Calculated properties

Compound & Space group & Functional & Remark & Conduction-band effective mass [mₑ] \\
\hline
trigonal CuSrO$_{6}$I & P312 & HISS & - & 2.58 \\
orthorhombic SrCs$_{2}$I$_{3}$Cl & Immm & HLE17 & - & 0.42 \\
tetragonal VY$_{2}$AsO$_{8}$ & I$\bar{4}$m2 & PBEsol & - & 2.13 \\
rhombohedral AuK$_{2}$Cs$_{3}$Sb$_{2}$ & R$\bar{3}$m & rVV10 & - & 0.18 \\
rhombohedral Y$_{3}$LaCa$_{3}$O$_{9}$ & R3 & r2SCAN+D3(BJ)-ATM & - & 0.54 \\
rhombohedral KB$_{2}$TaO$_{6}$ & R$\bar{3}$ & TASK & doubtful & 1.21 \\
tetragonal Ca$_{2}$LiPO & P4/mmm & rMS-RPBEl & - & 0.28 \\
tetragonal AuKCs$_{3}$Cl$_{3}$ & P4/mmm & LDA & - & 0.77 \\
tetragonal HfGeO$_{4}$ (hafnium germanate) & I4$_{1}$/amd & r2SCAN & - & 0.47 \\
Al3BN2P2 & P-4m2 & vdW-DF-cx & - & 0.37 \\
orthorhombic Lu$_{2}$S$_{2}$Te & Immm & LMBJ & - & 0.42 \\
Ba3BeN2O & P4/mmm & r2SCAN & - & 0.53 \\
monoclinic Rb$_{4}$HIBr$_{2}$ & P2/m & N12-SX & doubtful & 1.00 \\
triclinic H$_{2}$GaCl$_{5}$ & P1 & HSE06+D3(BJ) & - & 0.74 \\
monoclinic Au$_{2}$RbKCs$_{2}$P$_{2}$ & Pm & r2SCAN & doubtful & 0.53 \\
tetragonal CdRb$_{2}$Cl$_{2}$Br$_{2}$ & I4/mmm & PBEsol & - & 0.44 \\
tetragonal NaRb$_{2}$TeH & P4/mmm & PBEsol & - & 0.40 \\
NaAgMgSnS4 & I-4 & vdW-DF3-opt2 & - & 0.24 \\
monoclinic Zn$_{2}$Mg$_{2}$Se$_{3}$Te & C2 & r2SCAN & - & 0.18 \\
rhombohedral SrPbO$_{3}$ (strontium plumbate) & R$\bar{3}$ & PBEsol & - & 0.35 \\
KNaCdTe2 & I-4m2 & LDA & - & 0.12 \\
RbNaZnSe2 & I-4m2 & PBEsol & - & 0.17 \\
TiSi2C3 & P3m1 & r2SCAN & doubtful & 0.79 \\
CsRbK4Te2H2 & I4/mmm & r2SCAN & - & 0.46 \\